DFT results

At the r²SCAN level, SrNb2S4 (Pbcm, #57) shows a distance to the next valence band of 0.47 eV. According to r²SCAN, Ba2Pd6SiP (R-3m, #166) has a mean Bader basin volume (Ba) of 25.3 Å³, a mean Bader basin volume (Pd) of 20.8 Å³, a mean Bader basin volume (Si) of 14.1 Å³ and a mean Bader basin volume (P) of 15.9 Å³. At the r2SCAN+U level, SrNiReO6 (C2, #5) shows a magnetisation of 0.097 T. At the r²SCAN level, LiDyGe (P-62m, #189) shows an interband ε2 (3 eV) of 15 and an interband ε2 (5 eV) of 6.2. According to r²SCAN, Rh2FeSn (Fm-3m, #225) has a volume of 15.0 Å³/atom. According to r2SCAN+rVV10, Cs3Y2Br9 (R-3c, #167) has a bulk modulus of 16 GPa. At the r²SCAN level, Ru2TiSn (P4/mmm, #123) shows a nearest neighbours (Ru–Sn) of 2.71 Å and a nearest neighbours (Ru–Ti) of 2.71 Å. According to r²SCAN, MgGaAl3 (P21/m, #11) has a states at the Fermi level per eV per atom of its element (Ga 4s) of 0.075, a states at the Fermi level per eV per atom of its element (Ga 4p) of 0.33 and a states at the Fermi level per eV per atom of its element (Al 3p) of 0.27. At the r2SCAN+rVV10 level, CaAuBi (P63mc, #186) shows an absorption of a small sphere in water (400 to 700 nm) of 9.3 μm²/μm³ and an absorption of a small sphere in water (700 to 1350 nm) of 2.8 μm²/μm³. At the r2SCAN+U+rVV10 level, CsV3Br12 (R3c, #161) shows a states at the Fermi level of 0.69 per eV per atom. According to r²SCAN, Sr3Si4 (Immm) has a shear modulus of 37.1 GPa, a Young's modulus of 90.1 GPa, a Poisson ratio of 0.22, a density of 3.49 g/cm³, a hydrostatic bulk modulus of 52.6 GPa and a universal anisotropy index of 0.12. At the r2SCAN+U level, PrMoO4 (C2/c, #15) shows an electron mass (at 15° from the normal to the ab plane) of 0.77 m_e, an electron mass (along b) of 1.2 m_e and an electron mass (at 15° from a) of 1.9 m_e.